With DFT-r2SCAN, we obtain for an O atom (bonded to 2 Ga and 1 Zn; 3.20 Å from the defect) at an O vacancy (charge +2; the missing O was bonded to 1 Ga and 3 Zn; nearest metals Ga at 2.1 Å, Zn at 2.2 Å, Zn at 2.3 Å, Zn at 2.4 Å and Zn at 3.7 Å) in amorphous gallium-zinc oxide (1:1 Ga:Zn) (remark: such values missed their lab check; a learned potential made the glass) a C_Q (e²qQ/h) of ¹⁷O of 6.36 MHz and an EFG asymmetry parameter η of 0.04. Calculations on an O vacancy (charge 0; 0.6 Å into the amorphous SiO2 from the interface; nearest its centre are O at 1.4 Å, O at 2.1 Å and Hf at 2.3 Å) in a stack of (100)-oriented orthorhombic Hf0.5Zr0.5O2 on amorphous SiO2 with PBEsol on HSE06 geometries (remark: atoms' shifts narrowly missed their lab check; one small model of the interface; the alloy is an ordered stand-in; includes a wider rearrangement of the stack) yield a defect-induced O 1s core-level binding energy shift (initial-state approximation, single atom at 2.9 Å from the defect centre, lower-valued of 2 groups there) of -0.03 eV, a defect-induced O 1s core-level binding energy shift (initial-state approximation, single atom at 2.9 Å from the defect centre, higher-valued of 2 groups there) of 0.03 eV, a defect-induced O 1s core-level binding energy shift (initial-state approximation, single atom at 3.0 Å from the defect centre, lower-valued of 2 groups there) of -0.08 eV, an initial-state ΔBE(O 1s) due to the defect (avg. of 2 atoms, higher ΔBE of 2 site types 3.0 Å from defect center) of 0.01 eV, an initial-state O 1s binding energy shift due to the defect, for a single atom 3.1 Å from the defect centre of 0.05 eV and an initial-state Si 2p binding energy shift due to the defect, for a single atom 3.3 Å from the defect centre of -0.20 eV. Calculations on the reaction Ru(Me-amd)2(CO)2* → Ru(CH3NC(CH3)NCH2)(Me-amd)(CO)2* + H* on Ru(0001) precovered with 5.7 CO per nm² (1.59 nm² cell, Me-amd: N,N'-dimethylacetamidinate) with optB88-vdW//rev-vdW-DF2 (remark: the same calculation in rev-vdW-DF2 missed its lab check on clean surfaces' barriers; the clean surface was searched harder than the layer) yield a change in transition-state energy from the clean surface, with both energies relative to the gas of 0.49 eV. With DFT-r2SCAN, we obtain for interfacial Ti replacing Al in the CSL-matched NiAl(110)/AlN(000-1) interface with N-terminated wurtzite AlN (on the most open Al position, 1 solute per 0.93 nm², 8:11 surface-cell ratio, 12.4° in-plane rotation, AlN under 3.7% and -2.7% strain) (remark: not checked against measurements; an idealized interface, with no sites tried inside the AlN) a segregation energy from substitutional solution in the NiAl bulk (negative when the solute is bound) of -0.31 eV. Calculations on an ordered monolayer of the sulfonic acid C10H5F17O3S (R-SO3H → RSO3* + H*, R = 1H,1H,2H,2H-perfluorodecyl, H* on a surface anion) on hexagonal La2O3, clean (0001) surface (areal density 3.74 nm⁻², 2-molecule supercell) with BEEF-vdW on rev-vdW-DF2 geometries (remark: this kind of calculation missed its lab check; such changes were mostly too negative; includes a rearrangement of the surface) yield a coating-induced vacuum level shift without band bending of 1.28 eV. With a mean-field microkinetic model on RPBE//rev-vdW-DF2 (worse than guessing on published processes), we obtain for AB-type thermal ALD of Rh on Rh(211) (A = Rh(EtCp)(COD), B = H2) (doses: 10 Pa for 2 s then 100 Pa for 10 s, with 5 s purges, cod: 1,5-cyclooctadiene) (remark: this model missed its lab check; every site acts as a step edge in the model; the precursor already loosens a ligand as it lands; the model has no sink for the precursor's carbon, so any that stays limits growth; no growth of Rh; that may be false, as this functional puts deposition too far uphill) a net Rh GPC at 100 °C of 0.00 atoms/nm², a net Rh GPC at 200 °C of 0.00 atoms/nm², a net Rh GPC at 300 °C of 0.00 atoms/nm² and a net Rh GPC at 400 °C of 0.00 atoms/nm². With DFT (LDA), we obtain for polar orthorhombic (Pca21) HfO2 with Sc on 6.25% of the cation sites and compensating vacancies on 1.56% of the O sites ((001) film at -2% biaxial strain, one quasi-random Hf30Sc2O63 cell, uniform polarization reversal with the polar and spacer layers swapping roles) (remark: not checked against measurements) a switching barrier Eb of 63.7 meV per formula unit, a ΔE between final and initial polarization states, E_final − E_initial, with dopants kept on their original sites of 18.6 meV per formula unit and a half of the polarisation reversal 2P_s along the c-axis of 57.6 μC/cm². Calculations on an extra oxygen atom in an interstitial position near the boundary between HfO2 (amorphous) and WSe2 (monolayer) (on the a-HfO2 side, 6.8 Å from interface 2, bonds to Hf: 3 at charge 0, 3 at charge -2) with HSE06+D3(BJ) (remark: one site in one model; its depth differs with its charge) yield a total spin magnetization in charge state -2 of 0.00 μ_B, a shortest bond distance from the O atom, to a neighbouring Hf, charge state -2 of 2.007 Å and an IAO charge of the O atom, charge state -2 of -0.70 e. Calculations on a free-standing 0.45 nm diameter [100] nanowire of Ta2Si in I4/mcm (6 atoms per repeat, as Ta4Si2) with RPBE on rescaled r2SCAN geometries (remark: not checked against measurements) yield an excess energy with respect to bulk at 0 K of 2.233 eV/atom and a surface excess energy based on nominal area at 0 K of 2.44 J/m². Calculations on an ordered monolayer of the phosphonic acid C8H19O3P (R-PO(OH)2 → RPO3H* + H*, R = octyl, H* on a surface anion) on bare tetragonal SrTiO3(001), SrO-ended with optB88-vdW on rev-vdW-DF2 geometries (remark: not checked against measurements; a small difference, which magnifies errors) yield an incremental reaction energy per added molecule (3.30 → 4.95 nm⁻², negative if exothermic) of -3.3 eV. With LAK on r2SCAN geometries, we obtain for an O atom (bonded to 2 In and 1 Ga; 2.84 Å from the defect) at an O vacancy (charge 0; the missing O was bonded to 2 In and 2 Ga; nearest metals Ga at 1.7 Å, In at 2.3 Å, Ga at 2.4 Å, In at 2.5 Å and Ga at 3.5 Å) in amorphous indium-gallium oxide (3:1 In:Ga) (remark: such values missed their lab check; a learned potential made the glass; the structure isn't a minimum in HSE06; it may ionize in a larger cell) a C_Q (e²qQ/h) of ¹⁷O of 5.21 MHz. Calculations on nitrogen incorporated on the oxygen sublattice in bixbyite indium oxide (-1 charge state, 1 × 10²⁰ defects per cm³, excluding phonon scattering by free carriers) with PBEsol (partly with r2SCAN force constants) + T-matrix and Boltzmann transport (remark: the same calculation in r2SCAN missed its lab check on dopants that give free carriers; the defect's scattering is probably a little low) yield an average inverse relaxation time for phonon-defect scattering at 0.5 THz of 0.0036 ns⁻¹, an average inverse relaxation time for phonon-defect scattering at 1 THz of 0.057 ns⁻¹, an average inverse relaxation time for phonon-defect scattering at 1.5 THz of 0.30 ns⁻¹, an average inverse relaxation time for phonon-defect scattering at 2 THz of 1.1 ns⁻¹, an average inverse relaxation time for phonon-defect scattering at 3 THz of 6.2 ns⁻¹ and an average inverse relaxation time for phonon-defect scattering at 4 THz of 11 ns⁻¹.